When the (001) surface of CoCu (P2/m) (18.2 Å film) is calculated with GGA-PBEsol, the net magnetic moment is 0.79 μB per atom.

We ran rev-vdW-DF2 on a sheet of CdI2-type FeBr2 (P-3m1) (4 layers) and found that its net magnetic moment is 1.33 μB per atom.

When the (001) surface of CoCu2 (I4/mmm) (22.0 Å film) is calculated with DFT-LDA, the net magnetic moment is 0.50 μB per atom.

We ran GGA-PBE on the (110) surface of triiron silicide (Fm-3m, No. 225) (7.9 Å slab) and found that its net magnetic moment is 1.52 μB per atom.

When the (0001) surface of Co-Ga compound Co3Ga (P63/mmc, No. 194) (8.1 Å slab) is calculated with r2SCAN meta-GGA, the net magnetic moment is 1.19 μB per atom.

We ran GGA-PBEsol on Heusler-type trimanganese silicide (remark: doubtful) and found that its net magnetic moment is 0.27 μB per atom.

When AlAsFe6N2 (I-42m, No. 121) is calculated with GGA-PBE, the net magnetic moment is 0.45 μB per atom.

We ran GGA-PBEsol on Pa4S7O (P-43m) and found that its net magnetic moment is 0.32 μB per atom.